DFT results

Within PBE0-D3(BJ)/SMD//B3LYP-D4, the Si–Cl cleavage reaction of Si(OH)3-Cl with OH⁻ in water (direct reaction in 1 M etchant without forming an adduct, 3 extra explicit solvent waters) (remark: this method missed its lab check) is found to have a Gibbs energy barrier at 25 °C (largest rise from the reactants or any minimum reached first) of 45.8 kJ/mol and a log10 of the Eyring rate per bond in s⁻¹ (25 °C, 1 mol/L of etchant) of 4.8.
Within LC-ωPBE-D3(BJ)/SMD//B3LYP-D4, HCl-mediated Ga–P bond scission in the GaP model cluster GaCl2(H2O)-PH2 in water (1 M pre-complexed etchant, +3 explicit H2O, new metal-ligand bond forms first) (remark: this method missed its lab check; the metal has fewer neighbors than in many solids, so may react far more easily than its film; the metal may hold too few waters; ωB97M-V's barriers on metals are below measured ones) is found to have a Gibbs energy barrier at 25 °C (largest rise from the reactants or any minimum reached first) of 22.9 kJ/mol and a log10 of the Eyring rate per bond in s⁻¹ (25 °C, 1 mol/L of preassociated etchant) of 8.8.